Calculated properties

SCAN gives BaLa2SnO6 [R-3] a formation energy of -3.03 eV/atom.
BEEF-vdW predicts that CdMg4Se3Te2 [Cm] has a formation energy of -1.01 eV/atom.
OFR2 gives Al3Ga4N4As3 [Imm2] (remark: doubtful: it includes the strain energy of another functional's geometry) a formation energy of -0.43 eV/atom.
HSE06 gives NaYSSe [R3m] a formation energy of -1.99 eV/atom.
MACE-MPA-0 (machine-learned potential) predicts that Ti2NiAs [P2_1/m] has a formation energy of -0.69 eV/atom.
r2SCAN predicts that Ba2Hg4Si3GeO14 [Pm] has a formation energy of -2.06 eV/atom.
PBEsol predicts that VNi2 [I4/mmm] has a formation energy of -0.22 eV/atom.
HSE06 gives NbSn2 [P6422] (remark: doubtful: it includes the strain energy of another functional's geometry) a formation energy of -0.14 eV/atom.
PBEsol predicts that Ca2SiTe4 [Imma] (Imma order with 46% unlike pairs) has a formation energy of -0.66 eV/atom.
BEEF-vdW predicts that La3YAu4Ge4 [C2/m] has a formation energy of -0.81 eV/atom.
AM05 predicts that CoCu2In4 [R-3m] (remark: doubtful: it includes the strain energy of another functional's geometry) has a formation energy of 0.21 eV/atom.
LDA predicts that AsSb2Te4 [R-3m] (remark: doubtful: it includes the strain energy of another functional's geometry) has a formation energy of -0.03 eV/atom.
HSE06 gives Ga6NSb5 [P3m1] (remark: doubtful: it includes the strain energy of another functional's geometry) a formation energy of -0.02 eV/atom.
PBEsol predicts that chalcopyrite LiInSe2 has a formation energy of -0.84 eV/atom.
PBEsol predicts that ZnGa2SSe3 [P1] has a formation energy of -0.65 eV/atom.
r²SCAN+D3(BJ) predicts that Te2BiAsCl2 [Cm] has a formation energy of -0.55 eV/atom.